hydroxylated wurtzite ZnO(0001), with 5.6 bridging OH per nm², surface Zn atom (bonded to 3 O, and to O of the adsorbate; 1.2 Å below the adsorbate-free surface's top heavy atom) beside the adsorbed product of the step O-H* + Ti(OiPr)4 → O-Ti(OiPr)3* + iPrOH, coverage 0.92 per nm² / PBEsol ΔSCF on r2SCAN+rVV10 geometries (remark: its lab check passed, but had no case like this; the slab has an unscreened polarization field; the slab's own field lowers the top's lines by roughly 0.2 eV against the substrate's; the product may have lower forms) / EB(Zn 2p3/2) − EB(substrate Zn 2p3/2) 0.16 eV